Compound & System & Method & Remark & Multiplicity of the most stable spin state \\
\hline
gaseous MnCp(CO)2(OH2)⁺ & cation of: aquadicarbonyl(cyclopentadienyl)manganese & ωB97M-V//ωB97X-D3(BJ) & - & 2 \\
gaseous CoCp(CO)(NCMe) & name: (acetonitrile)(carbonyl)(cyclopentadienyl)cobalt & ωB97M-V//ωB97X-D3(BJ) & a ground state's spin is unsure & 1 \\